Computed values

triclinic LaNaO<sub>8</sub>S<sub>2</sub> in P-1, Sr-for-La substitution, 1 in 4 / PBEsol / substitution energy E<sub>sub</sub>: 3.60 eV
trigonal HgMg<sub>3</sub>Te<sub>6</sub>Zn<sub>2</sub> in P3m1, Tl-for-Hg substitution, 1 in 4 / optB88-vdW (remark: doubtful: it includes the strain energy of another functional's geometry) / substitution energy E<sub>sub</sub>: 0.46 eV
V3Mo5N8 in P-3m1, S substituting for N (next to 3 Mo and 3 V), 1 in 16 / r²SCAN / substitution energy E<sub>sub</sub>: 1.26 eV
β1-Cu3Al in Fm-3m, Ir substituting for Al, 1 in 8 / LDA (remark: doubtful: it includes the strain energy of another functional's geometry) / substitution energy E<sub>sub</sub>: 1.32 eV
trigonal N<sub>3</sub>Nb<sub>2</sub>Ta in P-3m1, P-for-N substitution (site 4 of 4), 1 in 24 / HSE06 / substitution energy E<sub>sub</sub>: 3.89 eV
L10 AuCu in P4/mmm, Co substituting for Cu, 1 in 16 / HSE06 (remark: doubtful) / substitution energy E<sub>sub</sub>: 0.16 eV
Cu2HgSiS4 in Pmn21, Au substituting for Hg, 1 in 4 / PET-OMat-S (machine-learned potential) / substitution energy E<sub>sub</sub>: 0.40 eV
cubic AlCoFeNi in F-43m, Mn-for-Co substitution, 1 in 8 / r²SCAN / substitution energy E<sub>sub</sub>: 0.51 eV